Relaxed structures from a DFT study of these cases:
- a regular As-As bond with added H and F near the interface of Al2O3 on As-terminated In0.5Ga0.5As(001)
- a regular As-As bond near the interface of Al2O3 on As-terminated In0.5Ga0.5As(001)

They can include metastable forms and reference structures, such as a clean host or a free molecule. Learned potentials proposed many of the starting structures, and made any amorphous part.

A periodic cell (Al58As56FGa24H5In24O81, charge -1, net moment 1 μB), relaxed in r2SCAN:
249
Lattice="11.849 0 0 0 11.7451 0 -0.5169 -0.4714 31.2563" pbc="T T T"
As 0.933 0.674 0.242
As 4.061 4.803 0.178
As 8.142 7.675 0.286
As 8.383 1.895 0.385
As 10.627 4.76 0.423
H 5.255 5.71 0.419
As 0.628 6.453 0.514
As 3.505 9.337 0.618
As 9.656 9.608 0.661
In 5.864 2.789 1.328
In 5.828 8.698 1.543
In 11.787 2.686 1.577
Ga 2.704 11.459 1.601
Ga 8.693 11.658 1.79
Ga 2.616 5.752 1.887
Ga 8.998 5.855 1.887
In 11.724 8.559 1.899
As 4.199 1.327 2.908
As 7.358 4.285 3.009
As 10.18 1.314 3.223
As 4.21 7.185 3.181
As 7.303 10.139 3.206
As 1.446 4.092 3.259
As 1.437 10.098 3.287
As 10.148 7.232 3.51
Ga 8.702 2.795 4.538
Ga 2.915 2.705 4.589
In 5.754 5.641 4.599
In 5.674 11.66 4.565
In 11.744 5.596 4.748
Ga 2.84 8.627 4.661
Ga 8.668 8.705 4.748
In 11.68 11.559 4.726
As 7.326 1.337 6.045
As 1.502 1.291 6.103
As 4.192 4.188 6.117
As 10.022 4.206 6.128
As 1.464 7.167 6.13
As 7.292 7.169 6.11
As 4.144 10.167 6.104
As 10.052 10.136 6.192
Ga 8.671 -0.112 7.546
In 11.692 2.745 7.522
Ga 2.81 5.688 7.536
In 5.721 8.674 7.548
In 5.777 2.757 7.597
Ga 8.684 5.731 7.561
In 11.676 8.621 7.589
Ga 2.796 11.59 7.608
As 10.063 1.316 9.001
As 1.408 4.261 8.99
As 4.136 7.177 9
As 7.307 10.161 9.01
As 4.155 1.321 9.084
As 7.331 4.277 9.061
As 10.034 7.187 9.058
As 1.408 10.121 9.06
In 11.624 -0.154 10.492
In 5.754 -0.149 10.54
Ga 2.773 2.841 10.469
Ga 8.73 2.795 10.454
In 11.627 5.672 10.475
In 5.704 5.751 10.505
Ga 2.773 8.612 10.468
Ga 8.646 8.699 10.475
As 1.35 1.415 11.886
As 1.373 7.149 11.919
As 4.162 10.055 11.928
As 7.365 1.386 11.954
As 10.059 4.201 11.984
As 4.106 4.302 12.001
As 7.287 7.229 11.968
As 9.982 10.168 11.961
Ga 2.753 -0.116 13.171
Ga 8.637 5.691 13.343
In 11.561 8.592 13.309
In 5.808 2.888 13.421
Ga 8.69 -0.044 13.46
In -0.186 2.792 13.527
Ga 2.686 5.734 13.461
In 5.733 8.665 13.536
As 1.238 10.285 14.527
As 4.158 1.279 14.606
As 10.009 7.078 14.789
As 3.975 7.234 14.941
As 7.379 10.234 14.923
As 7.302 4.403 14.987
As 10.069 1.377 15.076
As 1.374 4.253 15.064
Ga 2.643 9.035 16.035
Ga 2.877 2.588 16.21
Ga 8.859 8.693 16.241
In 5.559 -0.138 16.295
In -0.221 11.426 16.394
Ga 8.653 2.928 16.463
In 5.5 5.723 16.48
In 11.527 5.751 16.474
H 5.912 8.853 17.175
As 0.727 7.992 17.373
As 6.885 7.738 17.491
As 1.969 0.639 17.613
H 8.382 0.315 17.705
As 4.564 3.556 17.652
As 3.6 10.536 17.706
As 7.28 1.359 17.761
As 10.632 9.456 17.853
As 10.007 4.481 18.248
H 1.179 7.803 18.807
Al 3.067 3.937 19.414
O 1.451 4.635 19.744
O 9.579 -0.259 19.758
O 6.914 5.821 19.82
O 0.018 1.923 19.872
Al -0.122 3.72 19.862
Al 1.608 1.013 20.019
Al 8.665 5.673 20.001
Al 6.955 7.805 19.95
O 6.927 9.587 20.102
Al 7.432 1.687 20.219
F 4.294 9.264 20.162
O 4.466 0.273 20.349
O 2.797 2.409 20.415
O 8.8 7.455 20.41
Al 10.403 1.04 20.482
O 9.109 2.316 20.523
Al 8.278 10.659 20.518
O 3.868 5.125 20.554
O 6.05 2.72 20.747
Al 5.477 10.644 20.655
Al 4.462 1.867 20.85
Al 5.527 5.697 20.909
O 7.074 0.125 20.959
Al 2.169 5.814 21.04
O 1.132 -0.141 21.216
O 5.612 7.432 21.199
O 2.66 7.478 21.393
O 11.191 3.803 21.593
O 8.791 4.945 21.637
O 0.398 6.371 21.568
Al 9.848 8.24 21.673
Al 4.197 8.41 21.842
O -0.3 8.885 21.812
O 9.107 9.862 21.884
Al 9.338 3.286 22.033
O 4.894 10.067 22.247
O 10.528 0.777 22.265
Al 1.118 7.855 22.336
Al 0.646 10.402 22.341
O 6.273 5.065 22.422
O 4.343 2.66 22.518
Al 6.161 3.278 22.496
O 1.995 4.764 22.517
Al 0.182 4.993 22.619
O 7.8 2.54 22.684
Al 7.927 5.883 22.943
Al 2.743 3.28 22.977
O 9.29 7.166 23.004
O 1.948 9.423 22.986
Al 9.708 10.829 23.238
Al 11.429 1.862 23.348
O 1.273 2.426 23.384
O 10.113 3.013 23.695
O 4.113 7.754 23.656
Al 4.867 11.014 23.702
O 5.916 0.799 23.809
O 11.4 10.721 23.797
O 1.246 7.324 24.037
O 8.523 0.06 24.087
Al 7.497 1.503 24.088
O 3.574 0.542 24.209
O 7.085 7.064 24.21
O 6.098 3.172 24.341
O 11.445 5.189 24.31
O 8.311 4.855 24.421
Al 2.63 8.588 24.509
O 9.062 9.456 24.546
O 6.199 10.09 24.513
Al 4.669 1.95 24.553
Al 8.782 7.733 24.627
O 3.26 3.32 24.722
Al 5.381 7.213 24.742
Al 9.966 4.306 24.923
O 3.793 9.978 24.907
O -0.055 1.37 25.023
Al 7.779 10.497 25.093
Al 6.676 4.63 25.153
Al 1.484 2.343 25.297
O 5.12 5.507 25.298
Al 0.804 6.158 25.28
Al -0.158 -0.321 25.397
Al 3.034 -0.304 25.725
O 7.873 1.656 25.9
Al 3.618 4.659 25.883
O 2.436 5.888 25.923
O 1.35 10.747 25.929
O 9.528 6.993 25.978
Al 5.354 9.854 26.077
O 2.461 1.291 26.349
O 0.93 3.638 26.288
O 5.353 8.087 26.304
O 2.224 8.431 26.277
O 4.961 2.005 26.36
O 10.301 0.021 26.498
O 9.856 3.459 26.467
Al 9.535 1.665 26.632
O 7.158 10.254 26.713
O 6.825 4.087 26.8
Al 6.568 2.326 26.92
O 0.272 6.747 26.858
O 4.447 11.138 26.924
Al 10.569 7.56 27.249
O 11.14 9.258 27.262
Al 1.137 9.547 27.317
O 3.456 3.878 27.504
Al 2.125 6.986 27.455
Al 3.481 2.058 27.6
Al 1.107 3.674 28.013
Al 5.22 7.615 28.031
Al 10.633 10.822 28.02
O 3.831 6.541 28.193
Al 9.697 3.711 28.334
O 9.383 1.938 28.389
Al 6.757 4.863 28.385
O 6.605 6.598 28.431
Al 7.708 10.027 28.377
O 0.479 11.13 28.372
O 8.432 8.473 28.452
O 6.899 2.078 28.614
O 1.785 8.456 28.635
O 1.842 2.142 28.669
O 11.354 4.108 28.721
O 1.647 5.36 28.679
Al 4.768 11.256 28.692
O 8.469 4.919 28.787
O 10.354 6.756 28.838
O 4.724 9.156 28.764
O 9.077 11.12 28.776
O 4.449 1.358 28.933
Al 3.602 4.955 29.014
Al 8.454 6.854 29.131
O 6.552 11.196 29.099
O 5.386 4.16 29.217
O 2.99 11.042 29.202
Al 8.05 0.823 29.312
Al 1.552 0.451 29.375
Al -0.087 5.741 29.376
Al 3.077 9.273 29.567
Al 5.568 2.435 29.813
H 9.553 9.373 30.492

A periodic cell (Al58As56FGa24H5In24O81, charge +2), relaxed in HSE06:
249
Lattice="11.849 0 0 0 11.7451 0 -0.5169 -0.4714 31.2563" pbc="T T T"
As 0.895 0.675 0.24
As 4.134 4.675 0.217
As 7.979 2.067 0.305
As 8.118 7.72 0.284
As 10.636 4.773 0.394
H 5.24 5.695 0.441
As 0.641 6.445 0.522
As 3.448 9.286 0.652
As 9.607 9.658 0.651
In 5.791 8.689 1.531
In 11.795 2.705 1.554
Ga 2.641 11.416 1.598
In 5.71 2.879 1.686
Ga 8.53 11.704 1.74
Ga 8.998 5.875 1.848
Ga 2.613 5.667 1.898
In 11.684 8.558 1.886
As 4.11 1.238 2.992
As 10.099 1.324 3.09
As 7.383 4.351 3.093
As 4.201 7.136 3.142
As 7.262 10.115 3.181
As 1.42 4.051 3.268
As 1.396 10.068 3.289
As 10.141 7.215 3.498
Ga 8.699 2.759 4.533
Ga 2.853 2.658 4.636
In 5.718 5.66 4.647
Ga 2.824 8.568 4.627
In 5.67 11.599 4.598
In 11.591 11.554 4.631
In 11.734 5.574 4.732
Ga 8.653 8.684 4.727
As 7.346 1.278 6.033
As 1.427 1.224 6.074
As 4.19 4.133 6.112
As 10.058 4.138 6.101
As 1.479 7.101 6.116
As 7.299 7.148 6.113
As 4.155 10.071 6.083
As 10.058 10.103 6.156
In 11.695 2.693 7.545
Ga 2.822 5.62 7.541
Ga 8.709 5.659 7.501
In 11.689 8.571 7.528
Ga 2.777 11.506 7.522
Ga 8.69 11.571 7.544
In 5.791 2.697 7.562
In 5.737 8.622 7.574
As 4.174 1.205 8.983
As 10.093 1.232 9.018
As 1.443 4.173 9.009
As 7.379 4.196 8.995
As 4.171 7.092 9.008
As 10.083 7.091 8.983
As 1.437 10.042 8.994
As 7.361 10.077 9.024
Ga 2.836 2.69 10.411
Ga 8.739 2.723 10.428
In 5.787 5.649 10.448
In 11.661 5.618 10.447
Ga 2.796 8.561 10.422
Ga 8.729 8.565 10.431
In -0.157 11.489 10.449
In 5.76 11.522 10.475
As 1.451 1.249 11.873
As 7.345 1.3 11.908
As 4.257 4.104 11.894
As 10.107 4.116 11.941
As 1.399 7.123 11.88
As 7.356 7.116 11.941
As 4.224 9.963 11.903
As 10.128 9.98 11.911
Ga 2.825 5.611 13.163
Ga 2.859 11.498 13.208
Ga 8.737 11.52 13.215
Ga 8.697 5.58 13.32
In -0.119 2.664 13.405
In -0.173 8.513 13.448
In 5.842 2.737 13.506
In 5.799 8.561 13.473
As 1.526 4.24 14.716
As 1.496 10.133 14.732
As 10.12 1.085 14.778
As 4.145 1.156 14.784
As 4.114 6.952 14.765
As 7.466 10.155 14.806
As 10.018 6.957 14.855
As 7.446 4.258 15.026
Ga 2.743 8.524 16.049
Ga 2.814 2.716 16.141
Ga 8.902 2.617 16.243
Ga 8.847 8.658 16.236
In 5.862 -0.095 16.27
In -0.148 5.492 16.252
In -0.225 11.313 16.311
In 5.604 5.596 16.468
As 4.772 9.435 17.318
As 0.718 7.755 17.4
As 1.036 1.591 17.522
As 6.65 7.858 17.503
As 11.038 3.314 17.613
As 4.498 3.542 17.691
As 7.439 1.36 17.81
As 10.704 9.352 17.84
H 8.479 0.259 17.878
H 1.149 7.564 18.837
H 4.395 9.579 18.782
F 9.786 5.391 19.244
Al 2.964 4.05 19.401
O 9.65 -0.164 19.808
O 1.377 4.759 19.815
Al -0.198 3.845 19.926
O 6.845 6.032 19.893
Al 6.848 7.993 19.965
Al 1.464 1.183 20.066
Al 8.557 5.937 20.232
O 6.884 9.782 20.162
O 4.594 0.4 20.265
Al 7.446 1.86 20.284
O -0.028 2.083 20.338
O 2.759 2.461 20.344
O 3.791 5.244 20.543
O 8.67 7.693 20.524
Al 8.348 10.764 20.549
Al 10.349 1.152 20.625
O 9.109 2.468 20.574
O 6.033 2.858 20.734
Al 4.438 2.009 20.757
Al 5.704 10.987 20.833
Al 5.415 5.873 20.924
O 1.17 -0.139 21.148
O 7.192 0.282 21.066
Al 2.111 5.919 21.086
O 5.388 7.656 21.097
O 2.627 7.601 21.438
O 11.024 4.113 21.589
O 0.387 6.504 21.634
O 8.624 5.081 21.75
Al 9.801 8.373 21.784
O -0.337 8.985 21.886
O 9.091 9.992 21.947
Al 9.285 3.464 22.085
Al 4.091 8.436 22.086
O 4.738 10.149 22.102
O 10.462 0.822 22.381
Al 1.071 7.955 22.415
Al 0.646 10.493 22.357
O 4.277 2.762 22.456
Al 6.083 3.421 22.491
O 6.137 5.231 22.453
O 1.94 4.851 22.551
O 7.734 2.663 22.676
Al 0.129 5.127 22.674
Al 2.689 3.362 22.992
O 1.946 9.493 23.027
Al 7.831 6.005 23.063
O 9.245 7.254 23.067
Al 9.719 10.958 23.29
Al 11.379 1.94 23.423
O 1.219 2.503 23.397
O 5.841 0.848 23.731
O 10.086 3.128 23.707
Al 4.763 11.062 23.682
O 4.079 7.798 23.766
O 11.418 10.811 23.834
Al 7.426 1.568 24.043
O 8.435 0.117 24.064
O 1.203 7.416 24.118
O 3.512 0.585 24.205
O 6.027 3.224 24.328
O 7.049 7.185 24.281
O 11.416 5.276 24.374
Al 4.613 1.988 24.542
O 8.239 4.93 24.483
O 6.118 10.137 24.456
Al 2.551 8.659 24.611
O 9.046 9.541 24.58
O 3.23 3.368 24.723
Al 8.785 7.822 24.7
Al 5.354 7.248 24.847
O 3.748 10.032 24.906
Al 9.921 4.403 24.977
Al 7.708 10.547 25.039
O -0.073 1.449 25.078
Al 6.616 4.643 25.196
Al 1.475 2.409 25.322
O 5.085 5.547 25.338
Al -0.156 -0.25 25.445
Al 0.776 6.223 25.363
Al 3.003 -0.252 25.754
O 7.852 1.735 25.843
Al 3.57 4.694 25.916
O 2.422 5.955 25.974
O 9.561 7.032 25.997
O 1.338 10.777 25.957
Al 5.319 9.905 26.07
O 4.931 2.002 26.333
O 0.963 3.708 26.321
O 2.442 1.341 26.363
O 5.306 8.15 26.367
O 2.211 8.483 26.359
O 10.282 0.083 26.514
O 9.828 3.509 26.491
Al 9.495 1.721 26.641
O 7.11 10.29 26.663
O 6.765 4.11 26.827
Al 6.535 2.35 26.864
O 4.404 11.158 26.94
O 0.264 6.789 26.958
Al 10.539 7.618 27.316
O 11.123 9.309 27.304
Al 1.113 9.595 27.383
O 3.497 3.895 27.521
Al 2.114 7.028 27.531
Al 3.48 2.075 27.626
Al 10.618 10.881 28.033
Al 1.096 3.693 28.05
Al 5.185 7.654 28.097
O 3.816 6.557 28.277
Al 7.7 10.035 28.322
O 9.362 1.964 28.406
Al 9.678 3.739 28.372
Al 6.738 4.891 28.41
O 8.434 8.481 28.383
O 0.466 11.181 28.381
O 6.891 2.04 28.514
O 6.572 6.625 28.462
O 1.851 2.169 28.692
O 11.342 4.137 28.722
O 1.665 5.344 28.739
O 1.755 8.491 28.694
Al 4.747 11.247 28.711
O 8.448 4.953 28.791
O 4.691 9.194 28.823
O 9.047 11.141 28.775
O 10.329 6.787 28.886
O 4.453 1.368 28.965
Al 3.603 4.933 29.039
Al 8.434 6.885 29.141
O 6.544 11.182 29.07
O 2.973 11.07 29.241
Al 7.992 0.818 29.273
O 5.421 4.132 29.275
Al 1.544 0.482 29.402
Al -0.1 5.766 29.381
Al 3.045 9.305 29.624
Al 5.655 2.393 29.78
H 9.522 9.378 30.48

A periodic cell (Al58As56FGa24H5In24O81, charge +1, net moment 1 μB), relaxed in HSE06:
249
Lattice="11.849 0 0 0 11.7451 0 -0.5169 -0.4714 31.2563" pbc="T T T"
As 0.903 0.693 0.236
As 4.132 4.679 0.206
As 7.97 2.075 0.291
As 8.116 7.721 0.28
As 10.637 4.781 0.387
H 5.236 5.702 0.426
As 0.642 6.453 0.513
As 3.452 9.3 0.649
As 9.602 9.663 0.647
In 5.79 8.692 1.537
In 11.794 2.716 1.557
Ga 2.642 11.427 1.598
In 5.708 2.89 1.682
Ga 8.527 11.712 1.738
Ga 8.997 5.883 1.846
Ga 2.612 5.673 1.892
In 11.682 8.565 1.882
As 4.109 1.249 2.993
As 10.094 1.333 3.09
As 7.379 4.361 3.091
As 4.196 7.141 3.144
As 7.259 10.125 3.182
As 1.418 4.062 3.271
As 1.392 10.078 3.285
As 10.139 7.223 3.495
Ga 8.694 2.769 4.538
Ga 2.851 2.666 4.643
Ga 2.817 8.577 4.631
In 5.667 11.609 4.605
In 11.588 11.561 4.636
In 11.729 5.586 4.739
In 5.714 5.667 4.654
Ga 8.652 8.692 4.733
As 7.339 1.292 6.037
As 1.425 1.23 6.078
As 4.186 4.139 6.119
As 10.051 4.149 6.103
As 1.471 7.114 6.121
As 7.295 7.158 6.116
As 4.147 10.081 6.084
As 10.054 10.111 6.162
In 11.689 2.702 7.55
Ga 8.702 5.668 7.517
In 11.683 8.581 7.549
Ga 2.773 11.511 7.54
In 5.785 2.704 7.582
Ga 2.811 5.628 7.551
In 5.729 8.633 7.581
Ga 8.685 11.584 7.554
As 4.168 1.211 9
As 10.091 1.245 9.021
As 1.429 4.184 9.013
As 7.375 4.206 9.01
As 4.162 7.103 9.008
As 10.075 7.1 8.998
As 1.431 10.049 9.014
As 7.35 10.093 9.023
Ga 2.818 2.699 10.425
Ga 8.746 2.736 10.449
Ga 2.787 8.555 10.447
Ga 8.717 8.586 10.443
In 11.645 5.617 10.473
In 5.772 5.662 10.46
In -0.162 11.508 10.471
In 5.761 11.532 10.502
As 1.433 1.273 11.898
As 7.365 1.304 11.918
As 4.237 4.116 11.892
As 1.397 7.105 11.901
As 7.339 7.136 11.939
As 4.213 9.968 11.913
As 10.116 10.002 11.917
As 10.104 4.119 11.978
Ga 2.791 5.57 13.22
Ga 2.842 11.505 13.222
Ga 8.771 -0.188 13.27
Ga 8.673 5.603 13.334
In -0.185 8.521 13.439
In -0.123 2.671 13.485
In 5.845 2.758 13.484
In 5.784 8.565 13.495
As 4.172 1.172 14.748
As 1.453 10.148 14.721
As 1.518 4.229 14.823
As 4.082 6.962 14.783
As 10.003 6.99 14.842
As 7.454 10.169 14.81
As 10.098 1.131 14.87
As 7.389 4.291 15.013
Ga 2.701 8.546 16.047
Ga 2.851 2.646 16.204
Ga 8.837 8.679 16.238
In 5.841 -0.089 16.273
Ga 8.897 2.761 16.325
In -0.246 5.498 16.309
In -0.193 11.357 16.383
In 5.573 5.61 16.488
As 4.736 9.454 17.32
As 0.689 7.766 17.399
As 11.021 3.3 17.546
As 6.623 7.876 17.504
As 1.411 1.264 17.652
As 4.528 3.526 17.736
H 8.489 0.301 17.833
As 7.419 1.375 17.789
As 10.683 9.363 17.845
H 1.135 7.587 18.834
H 4.367 9.609 18.785
F 9.761 5.49 19.193
Al 2.961 4.027 19.42
O 9.635 -0.189 19.795
O 1.377 4.745 19.798
Al -0.19 3.787 19.856
O 6.829 6.034 19.894
Al 6.827 7.992 19.965
Al 1.533 1.131 20.119
Al 7.452 1.839 20.241
Al 8.545 5.947 20.216
O 6.864 9.78 20.166
O 4.579 0.414 20.284
O 0.001 2.025 20.298
O 2.758 2.503 20.493
O 8.637 7.7 20.549
Al 8.334 10.753 20.547
Al 10.364 1.124 20.59
O 9.116 2.435 20.557
O 3.79 5.237 20.555
O 6.067 2.863 20.733
Al 4.469 2.029 20.759
Al 5.69 10.99 20.826
Al 5.41 5.869 20.93
O 7.183 0.278 21.063
Al 2.1 5.909 21.069
O 5.373 7.651 21.105
O 1.206 -0.143 21.247
O 2.613 7.591 21.439
O 11.038 4.069 21.543
O 0.378 6.486 21.632
O 8.64 5.071 21.728
Al 9.792 8.369 21.786
O -0.343 8.971 21.912
O 9.083 9.987 21.95
Al 9.304 3.446 22.047
Al 4.074 8.432 22.084
O 4.726 10.145 22.097
O 10.469 0.788 22.358
Al 1.062 7.926 22.427
Al 0.649 10.469 22.398
O 4.339 2.742 22.486
Al 6.125 3.418 22.488
O 1.941 4.832 22.531
O 6.156 5.229 22.456
Al 0.129 5.085 22.638
O 7.762 2.658 22.684
Al 2.698 3.322 22.899
Al 7.853 5.993 23.048
O 1.946 9.46 23.049
O 9.253 7.243 23.072
Al 9.724 10.96 23.278
Al 11.396 1.912 23.383
O 1.23 2.483 23.358
O 5.857 0.829 23.745
O 10.108 3.105 23.674
Al 4.767 11.053 23.674
O 4.08 7.788 23.765
O 11.411 10.798 23.856
Al 7.438 1.563 24.041
O 8.445 0.11 24.069
O 1.21 7.385 24.127
O 3.518 0.579 24.189
O 6.059 3.215 24.332
O 11.421 5.25 24.348
O 7.057 7.16 24.286
O 6.117 10.112 24.444
Al 4.619 1.994 24.5
O 8.263 4.92 24.47
Al 2.556 8.635 24.613
O 9.04 9.527 24.581
O 3.219 3.363 24.679
Al 8.786 7.81 24.7
Al 5.36 7.239 24.839
Al 9.936 4.367 24.943
O 3.748 10.026 24.905
Al 7.704 10.535 25.027
O -0.057 1.452 25.053
Al 6.635 4.65 25.18
Al 1.494 2.424 25.275
O 5.093 5.535 25.325
Al -0.145 -0.237 25.447
Al 0.79 6.169 25.352
Al 3.005 -0.248 25.738
O 7.859 1.728 25.843
Al 3.575 4.677 25.88
O 2.446 5.955 25.969
O 9.555 7.035 26.008
O 1.343 10.783 25.966
Al 5.313 9.9 26.059
O 2.44 1.349 26.337
O 4.924 2.013 26.309
O 0.974 3.726 26.284
O 5.308 8.143 26.361
O 2.215 8.484 26.361
O 10.299 0.092 26.519
O 9.84 3.497 26.474
Al 9.495 1.716 26.638
O 7.102 10.295 26.654
Al 6.531 2.356 26.839
O 6.778 4.115 26.813
O 0.277 6.765 26.943
O 4.404 11.164 26.929
Al 10.566 7.604 27.298
O 11.129 9.301 27.305
Al 1.119 9.597 27.382
O 3.494 3.895 27.5
Al 2.123 7.025 27.518
Al 3.481 2.076 27.598
Al 1.101 3.697 28.019
Al 10.617 10.874 28.03
Al 5.19 7.654 28.091
Al 9.681 3.744 28.35
O 3.819 6.561 28.279
Al 7.687 10.047 28.315
O 9.358 1.973 28.401
Al 6.743 4.888 28.398
O 8.407 8.494 28.405
O 0.463 11.175 28.388
O 6.883 2.045 28.493
O 6.574 6.621 28.455
O 1.845 2.169 28.666
O 11.346 4.14 28.698
O 1.671 5.338 28.728
O 1.756 8.487 28.692
Al 4.743 11.253 28.697
O 8.453 4.955 28.781
O 4.693 9.196 28.814
O 9.042 11.149 28.761
O 4.445 1.373 28.948
O 10.333 6.792 28.875
Al 3.604 4.93 29.02
Al 8.433 6.89 29.131
O 6.537 11.195 29.064
O 2.971 11.07 29.23
Al 7.988 0.83 29.259
O 5.419 4.134 29.259
Al 1.545 0.487 29.389
Al -0.096 5.764 29.368
Al 3.049 9.304 29.616
Al 5.651 2.394 29.761
H 9.512 9.385 30.475
